crystal	space group	case	method	remark	result	measured
K2InScI6	R3	-	PET-OMAD-S (machine-learned potential)	without LO-TO splitting	highest Γ-point phonon frequency 185 cm-1	-
trigonal CoNi2In3	#164	-	rVV10	-	net spin moment 0.17 Bohr magnetons per atom	-
tetragonal Sn2GePb	#122	-	PBEsol	-	volume per atom 32.9 Å^3/atom	-
orthorhombic caesium lead iodide	#63	+1.6% biaxial strain in the (001) plane	PBEsol	-	median optical transition energy 4.515 eV; strain energy 1.393 meV/atom; half-trace of the in-plane stress tensor (compression negative) 0.313 GPa	-
hexagonal niobium(IV) telluride	#187	-1% uniaxial strain along [1-100]	r2SCAN+D3(BJ)	-	average DOS within approximately ±0.4 eV of the Fermi level 0.745 states/eV per atom; strain energy 0.660 meV/atom; uniaxial stress (tension positive) -0.929 GPa	-
monoclinic Co3Ru7	#12	on the lattice of Co3Ni7	WC	-	average DOS within approximately ±0.2 eV of the Fermi level 0.827 states/eV per atom	-
rhombohedral Cd4Zn3S2Se5	#160	-	PBEsol	-	formation energy per atom -0.44 eV/atom	-
Mg2SnSe4	Fd-3m	-0.8% biaxial strain in the (001) plane	r²SCAN	-	volume per atom 24.6 Å^3/atom	-
O1-nickel(IV) oxide	-	+1.5% uniaxial strain along [0001]	HSE06+D3	-	theoretical direct band gap 2.913 eV	-
orthorhombic carbon dioxide	#64	at 1 GPa	r2SCAN+rVV10	-	lowest optical phonon frequency at Γ (imaginary shown as negative) 76.34 cm-1	-
tetragonal Ni2AuZn	#123	at 7.5 GPa	PBEsol	-	ΔV/V -3.620 %	-
rhombohedral Sn6H12N3OP	#160	-	rVV10	-	theoretical direct band gap 1.927 eV	-
monoclinic BaCaCu8As4	#12	-	PBEsol	-	average DOS within approximately ±0.4 eV of the Fermi level 0.352 states/eV per atom	-
Mg2NaAlTe4	I-42m	-	MACE-MPA-0 (machine-learned potential)	-	volume per atom 34.8 Å^3/atom	-
hexagonal Y3Au2Ag3	#189	+2% uniaxial strain along [11-20]	r²SCAN	-	mean strain normal to the load axis -0.672 %	-
hexagonal Hf2ZnC	#194	-	PET-OMat-S (machine-learned potential)	-	lowest optical phonon frequency at Γ (imaginary shown as negative) 35.61 cm-1	-
tetragonal PdNi2Zn	#123	on the lattice of PdNi2Al	PBEsol	-	elastic constant C12 176.4 GPa; elastic constant C13 163.7 GPa; elastic constant C33 239.4 GPa; elastic constant C44 102.8 GPa; maximum site-projected spin moment 0.487 Bohr magnetons; VRH Poisson's ratio 0.345	-
monoclinic Rb4TiVF10	#12	-	PBEsol	-	maximum site-projected spin moment 1.714 Bohr magnetons	-
trigonal SrCoGaO6	#149	-	r²SCAN	-	lattice constant a 5.016 Å; lattice parameter c 5.364 Å; mass per unit volume 4.436 g/cc; mean NN distance 1.910 Å	-
orthorhombic ScTaPd6	#38	-	PET-OMat-S (machine-learned potential)	-	volume per atom 15.8 Å^3/atom	-
rhombohedral V3ZrS8	#166	-	r2SCAN+D3(BJ)	-	mass per unit volume 3.607 g/cc; mean NN distance 2.392 Å; lattice constant a 6.705 Å; lattice parameter c 17.75 Å; average nearest-neighbor distance at the 6-coordinate V site 2.382 Å	-
orthorhombic YInHf2O7	#74	-	HSE06	doubtful	reciprocal of the direction-averaged inverse hole effective mass 1.188 m_0	-
tetragonal VIr4Ge3	#139	-	PET-OMat-S (machine-learned potential)	-	bulk modulus 187 GPa	-
rhombohedral Ti3Te4	#148	-2% biaxial strain in the (0001) plane	PBEsol	-	volume per atom 26.6 Å^3/atom	-
Tl2PdS2	Cmc21	-	PET-OMat-S (machine-learned potential)	-	bulk modulus 28 GPa	-
tetragonal RuCrIr6	#123	-	PBEsol	not the ground state	mass per unit volume 19.82 g/cc; mean NN distance 2.675 Å; lattice constant a 3.796 Å; lattice parameter c 7.595 Å; average nearest-neighbor distance at the 12-coordinate Cr site 2.676 Å	-
rhombohedral Ba2BiSbO6	-	-	PBEsol	-	theoretical direct band gap 2.694 eV	-
cubic ScIrCoSn	#216	-	r²SCAN	-	formation energy per atom -0.62 eV/atom	-
orthorhombic CuBi	#51	-	rev-vdW-DF2	-	theoretical bandgap energy 0.00 eV	CuBi (phase not stated): band gap 0 eV (a metal, no gap)
rhombohedral BaMgAgGa	#160	+3.6% uniaxial strain along [0001]	N12	doubtful	strain energy 4.465 meV/atom	-
orthorhombic VCu5	#65	on the lattice of VIr5	PBEsol	-	net spin moment 0.43 Bohr magnetons per atom	-
monoclinic Ga6InN2As5	#8	-	PET-OMat-S (machine-learned potential)	-	lowest optical phonon frequency at Γ (imaginary shown as negative) 45.75 cm-1	-